First-principles data

We ran r²SCAN on an additional C atom in a-TiSi (in one cell, at the highest saddle of the easiest endless path, with nearby atoms Si 1.87, Si 1.93, Ti 2.01, Ti 2.05, Ti 2.39 Å away) (remark: a learned potential made the glass; no mode is imaginary here, as the unstable one also moves the host) and found that its vibrational frequency of C in the fixed host (lowest of three modes) is 90 cm⁻¹, its vibrational frequency of C in the fixed host (middle of three modes) is 653 cm⁻¹ and its vibrational frequency of C in the fixed host (highest of three modes) is 723 cm⁻¹.
When an additional C atom in a-W2N (in one cell, at the most stable site, with nearby atoms W 2.04, W 2.05, W 2.17, W 2.21, W 2.22, W 2.42 Å away) is calculated with r²SCAN (remark: a learned potential made the glass), the vibrational frequency of C in the fixed host (lowest of three modes) is 498 cm⁻¹, the vibrational frequency of C in the fixed host (middle of three modes) is 541 cm⁻¹ and the vibrational frequency of C in the fixed host (highest of three modes) is 774 cm⁻¹.
When the transition state for diffusion of C into the Si-terminated tetragonal WSi2(112) surface (C areal density 1.2 × 10¹⁴ cm⁻², lowest-energy subsurface site no deeper than 2.15 Å ↔ lowest-energy site at 2.15–4.3 Å depth) is calculated with rev-vdW-DF2 (remark: the saddle leads to a state with a displaced host atom), the vibrational frequency of C in the fixed host (lower of two modes across the path) is 376 cm⁻¹ and the vibrational frequency of C in the fixed host (higher of two modes across the path) is 468 cm⁻¹.